DFT results

When the In$_{2}$PbS$_{4}$ (100) surface (space group #62) (top layer S, then In, from the bulk band edges) is calculated with DFT-r2SCAN, the ionization energy is 6.67 eV.
When a manganese dopant on a molybdenum site (MnMo) in aluminium molybdate (space group #60) (site 8d at 0.15 0.1 0.38) is calculated with r2SCAN with HSE06 band edges, the zero-phonon transition energy for hole capture by the q = -1 defect is 3.00 eV, the structural relaxation energy after a defect of charge -1 captures a hole is 0.80 eV, the average vibrational quantum for hole capture by a center of charge -1 is 92 meV, the lower-bound estimate of the Huang–Rhys parameter S for hole trapping in charge state -1 is 8.7, the classical hole capture barrier (q = -1) is 1.51 eV and the PL peak position for radiative hole capture by the -1 charge state is 2.20 eV.
We ran r2SCAN with HSE06 band edges on O vacancy in PbTi3O7 (space group P21/m) (site 2e at 0.83 0.25 0.94, in the growth that favours it most) (remark: further charges may be stable) and found that its formation energy at the VBM for charge state +2 is -3.31 eV, its formation energy at the VBM for charge state +1 is -0.72 eV and its formation energy at the VBM for charge state 0 is 1.78 eV.
We ran DFT-r2SCAN on a chemically disordered alloy of Sc$_{0.75}$Zr$_{2.25}$Fe$_{2}$Si$_{3}$ (space group #63) and found that its formation energy is -0.72 eV/atom.
We ran DFT-r2SCAN on the In$_{5}$Sr$_{4}$Y (100) surface (space group #123) (top layer Sr$_{4}$Y, then 5 In and, on the other side, top layer 5 In, then Sr$_{4}$Y) and found that its γ$_{avg}$ is 0.88 J/m^2 and its directionally averaged mean tensile surface stress f is 0.3 N/m.
When the MgSn$_{5}$Te$_{6}$ (10$\bar{1}$) surface (space group #12) (top layer Te, then MgSn$_{5}$Te$_{4}$) is calculated with r2SCAN+rVV10, the calculated E$_{g}$(surface) is 0.22 eV.
When the Al$_{4}$AuGe$_{2}$Sr (0001) surface (space group #166) (top layer half a layer of Sr, then Ge) is calculated with DFT-r2SCAN, the specific surface energy is 1.02 J/m^2.
When a random alloy of YTi0.875Al0.125O3 (space group Pnma) is calculated with r2SCAN+U, the average magnitude of the local Ti spin moment (atomic spheres) is 0.68 Bohr magnetons.
When Bi on Pb's site in PbUO4 (space group Pbcm) (in the growth that favours it most) is calculated with r2SCAN with HSE06 band edges (remark: further charges may be stable), the formation energy at the VBM for charge state +1 is -1.46 eV and the formation energy at the VBM for charge state 0 is 0.35 eV.
We ran DFT-r2SCAN on an yttrium–yttrium defect pair (YHf–YHf) in hafnon (hafnium(IV) silicate) and found that its complex binding energy (Y$_\text{Hf}$ (q = -1) + Y$_\text{Hf}$ (q = -1) → (Y$_\text{Hf}$–Y$_\text{Hf}$) (q = -2), positive = bound) is -0.35 eV.
When a vacancy on the oxygen sublattice (VO) in bismuth copper selenium oxide (space group #129) (in the growth that favours it most) is calculated with r2SCAN with HSE06 band edges (remark: further charges may be stable), the formation energy at the VBM for charge state 0 is 1.44 eV.
We ran DFT-r2SCAN on the IrSiTe (001) surface (space group #14) (top layer Te, then Si) and found that its direction-averaged surface stress (tensile positive) is 0.1 N/m.